First-principles data

At the harmonic transition-state theory on RPBE//rev-vdW-DF2 level, the decomposition CH2NC* → CH2* + CN* on Si/Ti-terminated C54-structured TiSi2(131) (axes a < b < c) shows a log10 of the forward rate constant in s⁻¹ (200 °C) of 0.5, a log10 of the forward rate constant in s⁻¹ (300 °C) of 2.6, a log10 of the forward rate constant in s⁻¹ (400 °C) of 4.1 and a log10 of the backward rate constant in s⁻¹ (300 °C, per site at unit coverages) of -2.2.